{"formula": "LaAl3C3", "sg": "P6_3mc", "xc": "r2SCAN", "magnetic moment per atom [μB per atom]": 0.00}
{"formula": "SmPd2Pb", "sg": "Fm-3m", "xc": "r2SCAN", "remark": "4f moments left out", "magnetic moment per atom [μB per atom]": 0.00}
{"formula": "SrMg16Zn15Te32", "sg": "P-42m", "xc": "HSEsol", "magnetic moment per atom [μB per atom]": 0.00}
{"formula": "Sc3CO2", "sg": "Fddd", "xc": "r2SCAN", "magnetic moment per atom [μB per atom]": 0.00}
{"formula": "NbSb3O8", "sg": "P-1", "xc": "PBEsol", "magnetic moment per atom [μB per atom]": 0.00}
{"formula": "Th2HfC2Se2", "sg": "I4_1/acd", "xc": "r2SCAN", "magnetic moment per atom [μB per atom]": 0.00}
{"formula": "TlIn5Hf2(BO3)8", "sg": "R-3", "xc": "r2SCAN", "magnetic moment per atom [μB per atom]": 0.00}
{"formula": "Sc6InGa", "sg": "P-6m2", "xc": "r2SCAN", "magnetic moment per atom [μB per atom]": 0.47}